DFT results

Within HSE06, the oxygen-vacancy–chlorine complex near the interface of a-SiO2-capped β-Ga2O3(-201) (interface 1, 1.0 Å deep in β-Ga2O3) (remark: one site in one model; shallow levels aren't counted) is found to have a stable charge with the Fermi level at the VBM of β-Ga2O3 of 1 e and an equilibrium charge state for EF at EC of β-Ga2O3 of 0.00 e.